Simulation summary

ordered Mg0.5Zn0.5S (P3m1) (+3% uniaxial strain parallel to [1-100]) was studied in vdW-DF-cx, where its volume equals 22 Å³/atom.
ordered In0.8Ga0.2As (Imm2) (cell parameters taken from In4GaP5) was studied in HISS, where its theoretical smallest direct gap equals 1.473 eV. Measurements on In0.8Ga0.2As (alloy, F-43m) find a band gap of 0.51 eV (film, 300 K, direct; epitaxial single crystal on (100) GaAs, n = 1e17-1e18 cm-3, electroreflectance).
β-elemental tin (I41/amd) (-2.4% uniaxial strain parallel to [100]) was studied in HSE12s, where its theoretical band gap equals 0.0 eV. As measured, unstrained Sn (I41/amd) has a band gap of 0 eV (a metal, no gap).
PtNiCuAl3 (P3m1) (-1.2% uniaxial strain parallel to [1-100]) was studied in r2SCAN+rVV10 (remark: doubtful), where its energy relative to the unstrained cell equals 0.741 meV/atom.
KMnF2Cl2 (P4/mmm) was studied in DFT (r2SCAN), where its density equals 2.796 g/cm³, its mean distance to the nearest neighbour equals 2.288 Å, its lattice constant a equals 3.882 Å, its lattice constant c equals 7.996 Å and its mean distance from the Mn site to its 4 nearest neighbours equals 1.941 Å.
Within hybrid DFT (HSE06), Li2HfO3 (lithium metahafnate) (Cmmm) is found to have a theoretical band gap of 5.7 eV.
Pd2HfGe2 (I4/mmm) was studied in hybrid DFT (HSE06), where its volume equals 17 Å³/atom.
Within HISS, ScTiW4 (F-43m) is found to have a theoretical band gap of 0.0 eV.
Within DFT (r2SCAN), TaO (tantalum(II) oxide) (Fm-3m) is found to have a lattice constant a of 4.473 Å, a density of 14.62 g/cm³, a mean distance to the nearest neighbour of 2.237 Å and a mean distance from O to its 6 nearest neighbours of 2.237 Å. As measured, TaO (Fm-3m) has a = 4.422 Å (NaCl type).
Within DFT (r2SCAN), AgSbSn2 (P4/mmm) (remark: doubtful: differences from other cells or methods may come from unequal k-meshes, smearings or other settings) is found to have a lowest optical phonon at the zone centre (negative if imaginary) of -44.69 cm⁻¹.
Within AM05, cubic CaZrF6 (Fm-3m) (+2.4% biaxial strain in the (001) plane) is found to have a volume of 20 Å³/atom.
Within MS-B86bl, Zr3TiN4O2 (Cm) (remark: doubtful: it includes the strain energy of another functional's geometry) is found to have an energy of mixing from Ti2N2O and Zr2N2O in the C2/m structure of 6.485 meV/atom.
PbZn4Se5 (Imm2) was studied in DFT (r2SCAN) (remark: doubtful), where its hole mass (harmonic mean over directions) equals 0.780 m_e.
ordered Mg0.2Cd0.6Hg0.2O (P1) was studied in DFT (r2SCAN), where its highest zone-centre vibration of the computed cell equals 520.2 cm⁻¹.
TaWMoP3 (R3) was studied in PET-OMat-S (machine-learned potential), where its formation energy equals -0.6 eV/atom.
Within optB86b-vdW, BiSbTe3 (C2/m) (remark: doubtful: it includes the strain energy of another functional's geometry) is found to have a formation energy of -0.2 eV/atom.
Sc2CuAgSe4 (Cm) (under 6 GPa) was studied in DFT (PBEsol) (remark: without LO-TO splitting), where its highest zone-center phonon frequency equals 293 cm-1.
Within PET-OMat-S (machine-learned potential), TiAg2 (I4/mmm) is found to have a formation energy of 0.0 eV/atom.
MgLa2TiO6 (C2/m) (+2.4% uniaxial strain parallel to [001]) was studied in DFT (r2SCAN), where its energy relative to the unstrained cell equals 5.893 meV/atom and its uniaxial stress, positive in tension equals 6.509 GPa.
AlSiO3 (P-31m) was studied in PET-MAD-S 1.6 (machine-learned potential), where its bulk modulus equals 161 GPa.
ordered K0.5Rb1.5PtH2 (P-4m2) (-0.8% uniaxial strain parallel to [100]) was studied in DFT (r2SCAN), where its theoretical smallest direct gap equals 2.159 eV.
Within DFT (PBEsol), Fr2TlInI6 (Fm-3m) is found to have a hole mass (harmonic mean over directions) of 0.438 m_e, a shear modulus (Hill average) of 5.29 GPa, a Young's modulus (Hill average) of 14.24 GPa, an elastic constant C11 of 32.35 GPa and an elastic constant C12 of 7.01 GPa.
Within hybrid DFT (HSE06), Mg3Au2Ag3 (P-62m) is found to have a density of states within about 0.2 eV of the Fermi level of 0.224 states/eV per atom.
Within DFT (PBEsol), TaPdGe (P63mc) is found to have a bulk modulus of 185 GPa.
Ba2MgAs2 (Cmc21) was studied in DFT (r2SCAN), where its mean electronic relative permittivity equals 7.987 and its long-wavelength refractive index (mean over directions) equals 2.826.
Within PET-OMAD-S (machine-learned potential), ordered In0.5Ga0.5VO4 (C2/m) is found to have a volume of 13 Å³/atom.
Within DFT (PBEsol), Na2TiCrS4 (P2/m) (remark: doubtful) is found to have a lowest optical phonon at the zone centre (negative if imaginary) of 70.19 cm⁻¹.
CoNi3Cu2In2 (Fmmm) was studied in PBEsol+DMFT, where its largest lasting moment of a d shell in the paramagnet equals 0.961 μB, its largest instantaneous moment of a d shell equals 1.579 μB and its mass enhancement of the quasiparticles equals 2.484.
MoSiGe (P3212) was studied in hybrid DFT (HSE06), where its theoretical band gap equals 0.5 eV.
Within hybrid DFT (HSE06), Cd5SSe2Te2 (R3m) is found to have a formation energy of -0.5 eV/atom.
In2AlGaS6 (P1) was studied in DFT (r2SCAN), where its theoretical band gap equals 2.1 eV.
ordered HgS0.5Te0.5 (P3m1) (cell parameters taken from Cd2STe) was studied in r2SCAN0 (remark: doubtful: the k-mesh, or the interpolation on it, may be too coarse), where its theoretical band gap equals 0.4 eV.